{"formula": "YHf2P3", "sg": "P-3m1", "xc": "r²SCAN", "lightness in the CIE L*a*b* color space": 62, "a*": 1, "color parameter b*": -5, "C* (CIELAB color)": 6}
{"formula": "Ni6Cu5Sb", "sg": "P2/m", "xc": "r²SCAN", "Bader partial charge averaged over Ni sites [e]": -0.08, "Bader partial charge averaged over Cu sites [e]": 0.03, "Bader partial charge averaged over Sb sites [e]": 0.33}
{"formula": "Mg2Pd3Si", "sg": "Cmmm", "xc": "r²SCAN", "ρλ product along the least favorable axis [×10⁻¹⁶ Ω m²]": 12.0}
{"formula": "Sr4BiSbO", "sg": "I4mm", "xc": "r2SCAN+rVV10", "absolute value of eQV_zz/h at the antimony nucleus [MHz]": 38.3, "highest-frequency Sb NQR line [MHz]": 11.5, "EFG Vzz (O) [×10²¹ V/m²]": 3.27, "EFG asymmetry parameter η at the O site": 0.00, "absolute value of eQV_zz/h at the oxygen nucleus [MHz]": 2.02, "highest-frequency O NQR line [MHz]": 0.607}
{"formula": "YIrAs", "sg": "I4_1md", "xc": "r²SCAN", "spectral position of the reflectivity minimum [nm]": 610, "R at the reflectance dip [%]": 45}
{"formula": "La2AuGe3", "sg": "Imm2", "xc": "r²SCAN", "interband contribution to ε2 at 3 eV": 13, "interband contribution to ε2 at 5 eV": 8.3}
{"formula": "C2HAg2ClN2S2", "sg": "P2_1/c", "xc": "r2SCAN+rVV10", "Bader partial charge averaged over Ag sites [e]": 0.54, "Bader partial charge averaged over C sites [e]": 0.32, "Bader partial charge averaged over N sites [e]": -0.77, "Bader partial charge averaged over H sites [e]": 0.20, "Bader partial charge averaged over S sites [e]": 0.14, "Bader partial charge averaged over Cl sites [e]": -0.65}
{"formula": "Ca2ScPd4Ga3", "sg": "P-4m2", "xc": "r²SCAN", "formation energy [eV per atom]": -0.79}